Simulation summary

formula & symmetry & system & functional & remark & result \\
\hline
t-ZrO$_{2}$ & - & at a temperature of 300 K & r2SCAN & - & median mean free path (MFP) of heat-conducting phonons 3.0 nm; median group speed of heat-conducting phonon modes 4.1 km/s; median relaxation time τ of the heat carriers 0.90 ps \\
Heusler SnPt$_{2}$Sc & - & - & r2SCAN & has imaginary modes & most negative phonon frequency -46 cm^-1; highest phonon frequency ω$_{max}$ 234 cm^-1 \\
YFe4Ge2 & P42/mnm & - & r2SCAN & - & average second-order on-site IFC of Y atoms 119 N/m; average second-order on-site IFC of Fe atoms 126 N/m; average second-order on-site IFC of Ge atoms 171 N/m \\
CuPSe$_{4}$ & C2/c & electrons & HSE06 + SOC & - & Seebeck coefficient at 600 K and a carrier concentration of 1e+18 cm⁻³ -700 μV/K; Seebeck coefficient at 600 K and a carrier concentration of 1e+19 cm⁻³ -502 μV/K; Seebeck coefficient at 600 K and a carrier concentration of 1e+20 cm⁻³ -306 μV/K; Seebeck coefficient at 600 K and a carrier concentration of 1e+21 cm⁻³ -122 μV/K \\